DFT results

DD-r2SCAN predicts that boron on the silicon site adjacent to copper at an interstitial site in quartz (silicon dioxide) in P3221 (net spin 1 μB at charge -1 and 0 μB at charge -2, in a metastable form at charge -1) (remark: it has rearranged away from the named sites; one charge is never the lowest (negative U); such values missed their lab check) has a structural relaxation energy of the q = -1 state from the atomic positions of the q = -2 state of 1.21 eV, a Huang-Rhys parameter for charge state -1, from the relaxed geometry of charge state -2 of 44, an effective phonon energy ħΩ in charge state -1, along the -1/-2 configuration coordinate of 21 meV, a structural relaxation energy of the q = -2 state from the atomic positions of the q = -1 state of 1.15 eV, a Huang-Rhys parameter for charge state -2, from the relaxed geometry of charge state -1 of 42 and an effective phonon energy ħΩ in charge state -2, along the -1/-2 configuration coordinate of 21 meV.
r2SCAN gives boron on the silicon site adjacent to magnesium on the silicon site in 4H-carborundum (on the quasi-cubic site of Si and the quasi-cubic site of Si, net spin 2 μB at charge +1 and 3 μB at charge 0) (remark: the spin is unsure; a lower electronic state was found; one charge would lose its carrier to a band; from an extrapolated curve; such values missed their lab check) a structural relaxation energy of the q = +1 state from the atomic positions of the q = 0 state of 0.28 eV and a Huang-Rhys parameter for charge state +1, from the relaxed geometry of charge state 0 of 5.8.
DD-r2SCAN gives tin on the zinc site adjacent to hydrogen at an interstitial site in wurtzite zinc(II) oxide in P63mc (net spin 0 μB at charge +3 and 1 μB at charge +2, in a metastable form at charge +3) (remark: one charge is never the lowest (negative U); the pair isn't bound at some charges; such values missed their lab check) a structural relaxation energy of the q = +3 state from the atomic positions of the q = +2 state of 2.23 eV.
HSE06 predicts that nitrogen on the oxygen site in o-hafnium dioxide in Pca21 (on the O site with 3 Hf neighbours at a mean 2.10 Å, net spin 0 μB at charge +3 and 1 μB at charge +2) (remark: it has rearranged away from the named sites; a lower electronic state was found; such values missed their lab check) has a structural relaxation energy of the q = +3 state from the atomic positions of the q = +2 state of 2.33 eV and a structural relaxation energy of the q = +2 state from the atomic positions of the q = +3 state of 3.84 eV.
r2SCAN predicts that carbon on the oxygen site in ordered Hf0.5Zr0.5O2 in Pc (on the O site with 2 Hf + 2 Zr neighbours at a mean 2.19 Å, and after taking an electron on the O site with 2 Hf + 2 Zr neighbours at a mean 2.19 Å, net spin 0 μB at charge +4 and 1 μB at charge +3, in a metastable form at charge +3) (remark: it has rearranged away from the named sites; such values missed their lab check) has a structural relaxation energy of the q = +4 state from the atomic positions of the q = +3 state of 1.22 eV, a Huang-Rhys parameter for charge state +4, from the relaxed geometry of charge state +3 of 48, an effective phonon energy ħΩ in charge state +4, along the +4/+3 configuration coordinate of 21 meV and an effective phonon energy ħΩ in charge state +3, along the +4/+3 configuration coordinate of 20 meV.
HISS predicts that iron at an interstitial site in α-aluminium oxide in R-3c (net spin 0 μB at charge +2 and 1 μB at charge +1, in a metastable form at charge +1) (remark: the spin is unsure; a lower electronic state was found; such values missed their lab check) has a structural relaxation energy of the q = +2 state from the atomic positions of the q = +1 state of 1.70 eV, a Huang-Rhys parameter for charge state +2, from the relaxed geometry of charge state +1 of 20, an effective phonon energy ħΩ in charge state +2, along the +2/+1 configuration coordinate of 80 meV, a structural relaxation energy of the q = +1 state from the atomic positions of the q = +2 state of 1.74 eV, a Huang-Rhys parameter for charge state +1, from the relaxed geometry of charge state +2 of 21 and an effective phonon energy ħΩ in charge state +1, along the +2/+1 configuration coordinate of 79 meV.
DD-r2SCAN predicts that Cd on Ga's site next to Cd on Ga's site in wurtzite GaN in P63mc (net spin 1 μB at charge -1 and 0 μB at charge -2) (remark: the pair isn't bound at some charges; such values missed their lab check) has a structural relaxation energy of the q = -1 state from the atomic positions of the q = -2 state of 0.40 eV, a Huang-Rhys parameter for charge state -1, from the relaxed geometry of charge state -2 of 9.4, an effective phonon energy ħΩ in charge state -1, along the -1/-2 configuration coordinate of 33 meV, a structural relaxation energy of the q = -2 state from the atomic positions of the q = -1 state of 0.46 eV, a Huang-Rhys parameter for charge state -2, from the relaxed geometry of charge state -1 of 10 and an effective phonon energy ħΩ in charge state -2, along the -1/-2 configuration coordinate of 37 meV.
HSE06 predicts that substitutional gallium adjacent to iron at an interstitial site in diamond cubic elemental silicon (net spin 4 μB at charge +1 and 3 μB at charge 0) (remark: such values missed their lab check) has a structural relaxation energy of the q = +1 state from the atomic positions of the q = 0 state of 0.08 eV, a Huang-Rhys parameter for charge state +1, from the relaxed geometry of charge state 0 of 4.0, an effective phonon energy ħΩ in charge state +1, along the +1/0 configuration coordinate of 19 meV, a structural relaxation energy of the q = 0 state from the atomic positions of the q = +1 state of 0.09 eV, a Huang-Rhys parameter for charge state 0, from the relaxed geometry of charge state +1 of 4.2 and an effective phonon energy ħΩ in charge state 0, along the +1/0 configuration coordinate of 21 meV.